{"formula": "Ti6Al3C2N", "sg": "Cm, #8", "case": "+1.2% equibiaxial strain in (010)", "xc": "MACE-MPA-0 (machine-learned potential)", "lowest optical-branch frequency at the BZ center (negative for an imaginary mode) [1/cm]": 152.8}
{"formula": "MgCdHgSnO4", "sg": "Cm", "xc": "PET-OMat-S (machine-learned potential)", "lowest optical-branch frequency at the BZ center (negative for an imaginary mode) [1/cm]": 31.74}
{"formula": "MgLaCoAl2", "sg": "P4/mmm, #123", "xc": "DFT (PBEsol)", "lowest optical-branch frequency at the BZ center (negative for an imaginary mode) [1/cm]": 84.78}
{"formula": "Sr3SSe2", "sg": "P-3m1, #164", "xc": "PET-MAD-S 1.6 (machine-learned potential)", "lowest optical-branch frequency at the BZ center (negative for an imaginary mode) [1/cm]": 78.95, "mean κ_lat (T = 300 K) [W/mK]": 7.019, "phonon thermal conductivity perpendicular to the c-axis at room temperature [W/mK]": 7.292, "κ_ph ∥ c at room temperature [W/mK]": 6.475, "mean phonon thermal conductivity κ_ph at room temperature, excluding phonon-isotope scattering [W/mK]": 7.190}